DFT results

H-terminated Si(110) (one H per top-layer Si atom), reaction MoCl5 → MoCl5* (in which the surface's Si-Si bond parts), in-plane cell area 1.25 nm² by r2SCAN+rVV10 -> d_TS(Cl–Si) of the bond formed in the reaction 2.35 Å, interatomic Si–Si distance at the TS for a bond that breaks 2.76 Å, lower bound on the imaginary frequency along the reaction coordinate at the transition state 191 cm^-1